Calculated properties

| formula | space group | system | method | result |
|---|---|---|---|---|
| trigonal Co2NiRu3 (11-20) surface | P3m1 | 7.9 Å thick layer | DFT (PBEsol) | mean NN distance 2.432 Å; slab thickness between the outermost nuclei 6.612 Å; shortest nearest-neighbor distance 2.327 Å |
| orthorhombic LaSnZr2 (001) surface | Cmcm | 4.4 Å thick layer | DFT (PBEsol) | mean NN distance 3.011 Å; slab thickness between the outermost nuclei 2.092 Å; shortest nearest-neighbor distance 2.899 Å |
| tetragonal CuMg4Rh (100) surface | I422 | 12.6 Å thick layer | r2SCAN meta-GGA | mean NN distance 2.641 Å; slab thickness between the outermost nuclei 11.37 Å; shortest nearest-neighbor distance 2.608 Å |
| trigonal LaMgNi2Si2 (11-20) surface | P-3m1 | 4.1 Å thick layer | r2SCAN meta-GGA | mean NN distance 2.431 Å; slab thickness between the outermost nuclei 2.823 Å; shortest nearest-neighbor distance 2.254 Å |
| Al4Si | I4/m | (100) surface, 12.5 Å film | r2SCAN meta-GGA | mean NN distance 2.723 Å; slab thickness between the outermost nuclei 11.67 Å; shortest nearest-neighbor distance 2.697 Å |
| orthorhombic Co5FeNi12 (100) surface | Cmmm | 10.4 Å thick layer | r2SCAN meta-GGA | mean NN distance 2.428 Å; slab thickness between the outermost nuclei 8.869 Å; shortest nearest-neighbor distance 2.408 Å |
| AgCu3 | - | slab cut parallel to the (110) plane, film thickness ~8 Å, {100}-oriented with respect to the parent cubic axes, Rh in place of the outermost Ag | DFT (PBEsol) | mean NN distance 2.485 Å; thickness between the outermost atoms 5.636 Å; distance from a substituted site to the nearest host atom in the film 2.623 Å |
| cubic CuHfMgNi (110) surface | F-43m | 4.4 Å thick layer | r2SCAN meta-GGA | mean NN distance 2.503 Å; slab thickness between the outermost nuclei 2.724 Å; shortest nearest-neighbor distance 2.454 Å |